DFT results

Compound & Symmetry & System & Method & Remark & Result \\
\hline
monoclinic C2H6Zn & P2_1/c & at 2 GPa & r2SCAN+D3(BJ) & - & longest distance from Zn to its first shell of neighbours 1.928 Å; change in volume -13.11 % \\
AgZnGaS3 & Cm & +1% biaxial strain in the (001) plane & HSE06 & - & longest distance from Zn to its first shell of neighbours 2.417 Å \\
monoclinic Cd2 Mg3 O8 Zn3 & Cm & at 3 GPa & r2SCAN & - & longest distance from Zn to its first shell of neighbours 1.999 Å; change in volume -2.232 % \\
ZnSnP14 & Pnma & -3% uniaxial strain along [010] & HSE06 & - & longest distance from Zn to its first shell of neighbours 2.488 Å; mean transverse strain 0.717 % \\
monoclinic Pb2 Sc6 Sn1 Zn6 & C2/m & at 9 GPa & r2SCAN & - & longest distance from Zn to its first shell of neighbours 2.845 Å; change in volume -9.076 % \\
orthorhombic Ag1 Zn5 & Cmmm & -0.75% uniaxial strain along [010] & r2SCAN & - & longest distance from Zn to its first shell of neighbours 2.795 Å; mean transverse strain 0.223 % \\
tetragonal Pt3 V2 Zn1 & P4/mmm & +1.6% biaxial strain in the (110) plane & r2SCAN & doubtful & longest distance from Zn to its first shell of neighbours 2.774 Å \\
orthorhombic Cl3 Cs2 F2 Zn1 & Amm2 & +1% uniaxial strain along [010] & r2SCAN & - & longest distance from Zn to its first shell of neighbours 2.393 Å \\